Q: What does DFT-r2SCAN give for HoAl2 (Fd-3m)?
A: The phonon-limited resistivity at 300 K along the most conductive direction (r2SCAN) is 33.39 uOhm cm, the ratio of the largest to the smallest principal resistivity calculated with r2SCAN is 1, the ρ_ph(77 K) from Ziman's formula with r2SCAN is 4.47 uOhm cm, the phonon-limited (1/ρ)(dρ/dT) at T = 300 K is 0.378 % per K, the Drude momentum relaxation time at T = 300 K calculated with r²SCAN is 10.2 fs and the r2SCAN plasma frequency is 3.79 eV.

Task: estimate the DFT-r2SCAN result for LiCa2Mg3 (P63/mmc).
Answer: phonon-limited resistivity at 300 K along the most conductive direction (r2SCAN) 11.35 uOhm cm, ratio of the largest to the smallest principal resistivity calculated with r2SCAN 1.13, ρ_ph(77 K) from Ziman's formula with r2SCAN 1.67 uOhm cm, phonon-limited temperature coefficient of resistivity α (r2SCAN, 300 K) 0.37 % per K, Drude scattering time τ at 300 K 17.1 fs and r2SCAN plasma frequency 4.92 eV

Q: What does DFT-r2SCAN give for LiNiAl2 (Fm-3m)?
A: The phonon-limited resistivity at 300 K along the most conductive direction (r2SCAN) is 4.93 uOhm cm, the ratio of the largest to the smallest principal resistivity calculated with r2SCAN is 1, the electron-phonon resistivity at 77 K in the Ziman approximation is 0.43 uOhm cm, the phonon-limited temperature coefficient of resistivity α (r2SCAN, 300 K) is 0.41 % per K, the Drude momentum relaxation time at T = 300 K calculated with r²SCAN is 20.6 fs and the r2SCAN plasma frequency is 6.94 eV.

Q: What does DFT-r2SCAN give for Mg2IrSi (P63/mmc)?
A: The phonon-limited resistivity at 300 K along the most conductive direction (r2SCAN) is 5.88 uOhm cm, the ratio of the largest to the smallest principal resistivity calculated with r2SCAN is 37.74, the ρ_ph(77 K) from Ziman's formula with r2SCAN is 1.11 uOhm cm, the phonon-limited temperature coefficient of resistivity α (r2SCAN, 300 K) is 0.40 % per K, the Drude momentum relaxation time at T = 300 K calculated with r²SCAN is 20.8 fs and the r2SCAN plasma frequency is 5.19 eV.